First-principles data

Formula, Space group, Method, Result
MnNa3Se6Ti2, "P-1, no. 2", r²SCAN, effective DOS Nv (T = 300 K) 1.2e+20 cm⁻³; E(VB) − E(VB−1) in the spin channel of the valence-band maximum 0.26 eV; energy offset to the valence-band maximum of the other spin channel 0.66 eV
Cr2Te3, "P-31c, no. 163", r²SCAN, color coordinate L* 67; redness (a*) -1; colour coordinate b* 1; C* (CIELAB color) 1
SrHCl, P4/nmm, r²SCAN, conduction-band density-of-states effective mass 0.56 m0; Nc at room temperature 1.1e+19 cm⁻³; spacing of the two lowest CBs 0.82 eV; hole effective mass mh* 8.6 m0; effective hole mass for density of states calculations 13 m0; effective DOS Nv (T = 300 K) 1.2e+21 cm⁻³
HgSe2·2NH3, P-1, r²SCAN+rVV10, volume per atom 13.2 Å3/atom
Ba3Bi2S4Te2, "R-3m, no. 166", r²SCAN shifted to the HSE06 gap with spin–orbit coupling, refractive index n (λ → ∞) 3.41; ion-clamped dielectric constant 11.6; refractive index at 589 nm 3.55; zero-frequency electronic birefringence Δn(0) 0.610; 589 nm birefringence 0.003; energy at which direct absorption first reaches 1 per micrometre 0.43 eV
ZnFeGeO4, P4122, r²SCAN+U, volume per atom 10.6 Å3/atom
Br4CoCu2, "I-42m, no. 121", r²SCAN+U+rVV10, effective mass of electrons in the (001) plane 11 m0; me* along c 6.3 m0
KAuIn3, I4mm, r²SCAN, unscreened plasma frequency 5.39 eV; Fermi-surface rms average of vF 8.33 ×10⁵ m/s; ρ0 × λ 14.8 ×10⁻¹⁶ Ω m²; smallest intraband plasma frequency 4.79 eV; maximum plasma energy ħω_p 5.67 eV; product of bulk resistivity and mean free path (ρ0λ) along the optimal axis 13.1 ×10⁻¹⁶ Ω m²